Calculated properties

Task: estimate the r2SCAN+U result for CaFeMgNaO12Si4 (C2).
Answer: density of states effective mass for electrons 29 m_0, conduction band effective density of states Nc at room temperature 3.8e+21 per cm³, energy separation to the next conduction band of the same spin 0.01 eV, hole mass 4.1 m_0, hole DOS mass mdh 3.6 m_0 and effective DOS Nv (T = 300 K) 1.7e+20 per cm³

Task: estimate the r2SCAN+rVV10 result for AuKTe2 (P4/mbm).
Answer: density of states effective mass for electrons 4.9 m_0, conduction band effective density of states Nc at room temperature 2.7e+20 per cm³, energy separation to the next conduction band 0.00 eV, hole mass 1.1 m_0, hole DOS mass mdh 3.1 m_0 and effective DOS Nv (T = 300 K) 1.4e+20 per cm³

Task: estimate the r2SCAN result for Mg2GeSe4 (Pnma).
Answer: density of states effective mass for electrons 0.77 m_0, conduction band effective density of states Nc at room temperature 1.7e+19 per cm³, energy separation to the next conduction band 0.22 eV, hole mass 1.3 m_0, hole DOS mass mdh 1.5 m_0 and effective DOS Nv (T = 300 K) 4.5e+19 per cm³

Task: estimate the r2SCAN+U+rVV10 result for rozenite (FeSO4·4H2O).
Answer: density of states effective mass for electrons 13 m_0, conduction band effective density of states Nc at room temperature 1.1e+21 per cm³, energy separation to the next conduction band of the same spin 0.00 eV, hole DOS mass mdh 27 m_0, effective DOS Nv (T = 300 K) 3.5e+21 per cm³ and VB1–VB2 splitting in the spin channel of the VBM 0.00 eV

Task: estimate the r2SCAN+rVV10 result for C28H26N4NiO10 (P-1).
Answer: density of states effective mass for electrons 8.4 m_0, conduction band effective density of states Nc at room temperature 6.1e+20 per cm³, energy separation to the next conduction band of the same spin 0.02 eV, energy offset to the CBM of the other spin channel 0.01 eV, hole DOS mass mdh 12 m_0 and effective DOS Nv (T = 300 K) 1.1e+21 per cm³

Q: What does r2SCAN+rVV10 give for C32H18F4 (P-1)?
A: The density of states effective mass for electrons is 6.0 m_0, the conduction band effective density of states Nc at room temperature is 3.7e+20 per cm³, the energy separation to the next conduction band is 0.46 eV, the hole mass is 1.9 m_0, the hole DOS mass mdh is 3.2 m_0 and the effective DOS Nv (T = 300 K) is 1.4e+20 per cm³.

Task: estimate the r2SCAN+rVV10 result for As2BaIn2 (P2_1/m).
Answer: density of states effective mass for electrons 0.32 m_0, conduction band effective density of states Nc at room temperature 4.6e+18 per cm³, energy separation to the next conduction band 0.33 eV, hole mass 0.63 m_0, hole DOS mass mdh 0.82 m_0 and effective DOS Nv (T = 300 K) 1.9e+19 per cm³

Task: estimate the r2SCAN+rVV10 result for Br6HgNpPb (P-31c).
Answer: density of states effective mass for electrons 21 m_0, conduction band effective density of states Nc at room temperature 2.4e+21 per cm³, energy separation to the next conduction band of the same spin 0.00 eV, hole mass 2.0 m_0, hole DOS mass mdh 1.8 m_0 and effective DOS Nv (T = 300 K) 5.8e+19 per cm³